Simulation summary

Calculations on one impact of a neutral 25 eV Ar atom on bare α-quartz SiO2(0001), closed by siloxane bridges (incident along the normal, on a line that passes 1.66 Å from O at the top and 1.59 Å from O 0.2 Å below the top, slab at 0 K, at the moment of the greatest force on the projectile) with r2SCAN molecular dynamics (remark: one trajectory, not a mean) yield a force on the incident particle of 12.6 eV/Å, a nearest-neighbour projectile–O separation d$_{NN}$ of 1.93 Å, a depth z of the projectile (z = 0 at the topmost host atom, z > 0 below) of -0.67 Å and a projectile KE of 16.07 eV.
With DFT-r2SCAN, we obtain for a pair made of silicon substituting for hafnium and lutetium substituting for hafnium in monoclinic HfO$_{2}$ in P2$_{1}$/c (most favourable atomic arrangement for each defect charge) (remark: not checked against measurements) a charge-state -1 relaxation volume, Fermi level pinned to the valence band edge of 6.6 Å^3, a defect relaxation volume in charge state -1 at E$_{F}$ = E$_{CBM}$ of 5.8 Å^3, a biaxial strain coefficient of the formation energy ((001) plane, tensile strain positive) in charge state -1, Fermi energy at the valence-band maximum of -29 meV/% and a strain sensitivity of the charged-state formation energy at the VBM, q = -1, uniaxial tensile stress along [100], signed per unit tensile strain of -121 meV/%.